Simulation summary

Calculations on Li4Al3Ge3O12Cl sodalite (at 600 K) with r²SCAN yield a 50% thermal conductivity accumulation frequency at 100 nm grain size of 60 cm^-1 and a 90% thermal conductivity accumulation frequency at 100 nm grain size of 128 cm^-1. With r²SCAN, we obtain for NaNd3GeS7 (P63, no. 173) (at 600 K) a 50% thermal conductivity accumulation frequency at 100 nm grain size of 45 cm^-1 and a 90% thermal conductivity accumulation frequency at 100 nm grain size of 115 cm^-1. Calculations on CrF4 (C2/c, no. 15) (at 300 K) with r2SCAN+U+rVV10 yield a 50% thermal conductivity accumulation frequency at 100 nm grain size of 68 cm^-1 and a 90% thermal conductivity accumulation frequency at 100 nm grain size of 441 cm^-1. With r2SCAN+U, we obtain for MnH2P2O7 (C2/c, no. 15) (at 300 K) a 50% thermal conductivity accumulation frequency at 100 nm grain size of 69 cm^-1 and a 90% thermal conductivity accumulation frequency at 100 nm grain size of 201 cm^-1. With r²SCAN, we obtain for Ba2Mg2As2O (C2/m, no. 12) (at 300 K) a 50% thermal conductivity accumulation frequency at 100 nm grain size of 54 cm^-1 and a 90% thermal conductivity accumulation frequency at 100 nm grain size of 160 cm^-1. Calculations on Ba3NbP3O (Pnma, no. 62) (at 300 K) with r2SCAN+rVV10 yield a 50% thermal conductivity accumulation frequency at 100 nm grain size of 40 cm^-1 and a 90% thermal conductivity accumulation frequency at 100 nm grain size of 97 cm^-1. With r²SCAN, we obtain for BaSrZn2O2Se2 (P3m1) (at 300 K) a 50% thermal conductivity accumulation frequency at 100 nm grain size of 67 cm^-1 and a 90% thermal conductivity accumulation frequency at 100 nm grain size of 147 cm^-1. Calculations on Ca3AlAs3 (Pnma, no. 62) (at 600 K) with r²SCAN yield a 50% thermal conductivity accumulation frequency at 100 nm grain size of 62 cm^-1 and a 90% thermal conductivity accumulation frequency at 100 nm grain size of 143 cm^-1. With r²SCAN, we obtain for SrVTeO6 (P-31c) (at 600 K) a 50% thermal conductivity accumulation frequency at 100 nm grain size of 67 cm^-1 and a 90% thermal conductivity accumulation frequency at 100 nm grain size of 293 cm^-1. With r²SCAN, we obtain for Na2BeSe2 (Ibam) (at 300 K) a 50% thermal conductivity accumulation frequency at 100 nm grain size of 55 cm^-1 and a 90% thermal conductivity accumulation frequency at 100 nm grain size of 195 cm^-1. Calculations on BaInIO6 (P312, no. 149) (at 600 K) with r²SCAN yield a 50% thermal conductivity accumulation frequency at 100 nm grain size of 58 cm^-1 and a 90% thermal conductivity accumulation frequency at 100 nm grain size of 221 cm^-1. With r²SCAN, we obtain for AlTaO4 (Pnc2, no. 30) (at 300 K) a 50% thermal conductivity accumulation frequency at 100 nm grain size of 97 cm^-1 and a 90% thermal conductivity accumulation frequency at 100 nm grain size of 348 cm^-1.